| Formula | Symmetry | System | Functional | H − H(Cm) [meV/atom] |
|---|---|---|---|---|
| akimotoite (MgSiO3) | R-3 | at 2.5 GPa | DFT (r2SCAN) | -276.4 |